Computed values

* Si vacancy close to the Si(001)/SiO2 interface in model no. 3, 0.6 Å into the Si from interface 2, at a site bonded to 2 O + 2 Si: r²SCAN (remark: one site in one model; shallow levels aren't counted; includes a wider rearrangement of the stack) stable charge across the gap of Si 0.00 e
* Si dangling bond (backed by two Si and one O) with added F near the interface of HfO2/SiO2 on Si(001), 0.5 Å into the Si from interface 4, the lower (001) face of Si against SiO2: HISS (remark: one site in one model; shallow levels aren't counted; a lower structure may be missing) stable charge across the gap of Si 0.00 e